DFT results

vacancy-ordered double perovskite Cs2HfBr6 (space group Fm-3m) | HISS | lowest ω_opt(Γ) (< 0 if imaginary) 24.28 1/cm